DFT results

r²SCAN+U gives PaFe<sub>2</sub>LaO<sub>8</sub> (No. 119) a magnetic moment of 0.0 Bohr magnetons per atom.
r2SCAN predicts that V<sub>4</sub>SbS<sub>8</sub> (No. 216) has a magnetic moment of 0.6 Bohr magnetons per atom.
r²SCAN+U gives Mn4Ta2O9 (Cc) a magnetic moment of 0.0 Bohr magnetons per atom.
r2SCAN gives Ga<sub>3</sub>Sc<sub>5</sub> (No. 12) a magnetic moment of 0.0 Bohr magnetons per atom.